Computed values

PVO4 (I4_1/amd) was studied in r²SCAN, where its formation energy equals -2.45 eV/atom.
WPtCuZn (F-43m) was studied in rSCAN (remark: doubtful: it includes the strain energy of another functional's geometry), where its formation energy equals 0.12 eV/atom.
SbTaO4 (Pnc2) was studied in r²SCAN+D3(BJ)-ATM (remark: doubtful: it includes the strain energy of another functional's geometry), where its formation energy equals -2.32 eV/atom.
Within HSE06, V8Rh (I4/mmm) is found to have a formation energy of -0.23 eV/atom.
K2LiYI6 (R3) was studied in PBEsol, where its formation energy equals -1.58 eV/atom.
BaScTe2F (P4/mmm) was studied in PBEsol, where its formation energy equals -2.14 eV/atom.
Within MS1, Cr2Pt4NiPd (I4/mmm) (remark: doubtful: it includes the strain energy of another functional's geometry) is found to have a formation energy of -0.29 eV/atom.
Heusler VNi2Sn (Fm-3m) was studied in HSE06, where its formation energy equals -0.27 eV/atom.